Calculated properties

TaGe (P2_13, cubic), temperature: 1600 by PET-MAD, by classical dynamics => average coefficient of linear thermal expansion between 300 K and 1600 K from MD simulations using a universal machine-learning potential 10.2 ×10⁻⁶ K⁻¹
CoAl5 (I4/mcm, tetragonal), temperature: 1600 by PET-MAD, by classical dynamics => average coefficient of linear thermal expansion between 300 K and 1600 K from MD simulations using a universal machine-learning potential 16.5 ×10⁻⁶ K⁻¹
Nb14S5 (Pnma, orthorhombic), temperature: 1600 by PET-MAD, by classical dynamics => average coefficient of linear thermal expansion between 300 K and 1600 K from MD simulations using a universal machine-learning potential 10.1 ×10⁻⁶ K⁻¹